Calculated properties

[PET-MAD-S 1.6 (machine-learned potential)] BaCdCu₂Hg (#22): volume per atom = 22.9 Å^3/atom
[WC] ZrCuGe (#194): D(E) averaged from about 0.2 eV below to about 0.2 eV above EF = 0.409 states/eV per atom
[r2SCAN+rVV10] La2NiSi3 (Pmm2): D(E) averaged from about 0.2 eV below to about 0.2 eV above EF = 0.426 states/eV per atom
[MACE-MPA-0+D3(BJ) (machine-learned potential)] TlIn₃H₄O₄ (#1) (remark: without LO-TO splitting): highest-frequency Γ mode without LO–TO splitting = 4096 cm-1
[DFT-HSE06] Ba₂RuInO₆ (#225) (remark: not the ground state): ΔHf = -2.00 eV per atom
[DFT-HSE06] TiIrCu (#63), P = 5 GPa: theoretical E_gap = 0.00 eV
[OFR2] MgPtH₄ (#71): D(E) averaged from about 0.2 eV below to about 0.2 eV above EF = 0.010 states/eV per atom
[WC] MoAl2Cu (P4/mmm): volume per atom = 14.1 Å^3/atom